DFT results

| formula | symmetry | theory | result |
|---|---|---|---|
| C12H16Br4CuN2 | No. 2 | r2SCAN+rVV10 | electrons per atom (filled shells, C 2p) 2.8; band centre from the valence band top (filled shells, C 2p) -5.37 eV; electrons per atom (filled shells, Br 4p) 5.6; band centre from the valence band top (filled shells, Br 4p) -1.33 eV |
| RuMgBi2O6 | No. 14 | r2SCAN | electrons per atom (filled shells, O 2p) 5.0; band centre from the valence band top (filled shells, O 2p) -3.91 eV |
| Ga2Pt3Mn | No. 12 | r2SCAN | electrons per atom (filled shells, Mn 3d) 5.5; band centre from the Fermi level (filled shells, Mn 3d) -3.35 eV; electrons per atom (filled shells, Pt 5d) 9.0; band centre from the Fermi level (filled shells, Pt 5d) -4.17 eV; electrons per atom (filled shells, Ga 4s) 1.1; band centre from the Fermi level (filled shells, Ga 4s) -8.00 eV |
| B2SO6 | No. 72 | r2SCAN | electrons per atom (filled shells, B 2p) 1.1; band centre from the valence band top (filled shells, B 2p) -6.40 eV; electrons per atom (filled shells, S 3p) 1.3; band centre from the valence band top (filled shells, S 3p) -7.41 eV; electrons per atom (filled shells, O 2p) 4.8; band centre from the valence band top (filled shells, O 2p) -3.48 eV |
| Mg4RhIrSi2 | P-6m2 | r2SCAN | electrons per atom (filled shells, Rh 4d) 8.7; band centre from the Fermi level (filled shells, Rh 4d) -2.91 eV; electrons per atom (filled shells, Ir 5d) 8.4; band centre from the Fermi level (filled shells, Ir 5d) -3.14 eV; electrons per atom (filled shells, Si 3p) 3.4; band centre from the Fermi level (filled shells, Si 3p) -3.52 eV |
| Ba2AuAs3 | Fmmm | r2SCAN+rVV10 | electrons per atom (filled shells, Ba 5p) 6.0; band centre from the Fermi level (filled shells, Ba 5p) -13.63 eV; electrons per atom (filled shells, Au 5d) 9.6; band centre from the Fermi level (filled shells, Au 5d) -5.00 eV; electrons per atom (filled shells, As 4s) 1.8; band centre from the Fermi level (filled shells, As 4s) -10.71 eV |
| ReU2Si3 | No. 194 | r2SCAN | electrons per atom (filled shells, Si 3p) 2.5; band centre from the Fermi level (filled shells, Si 3p) -4.06 eV |
| PuLiCs2I5 | No. 36 | r2SCAN+U | electrons per atom (filled shells, Cs 5p) 6.0; band centre from the valence band top (filled shells, Cs 5p) -10.12 eV; electrons per atom (filled shells, Pu 6d) 1.4; electrons per atom (filled shells, Pu 5f) 6.0; band centre from the valence band top (filled shells, Pu 5f) -0.40 eV; electrons per atom (filled shells, I 5p) 5.5 |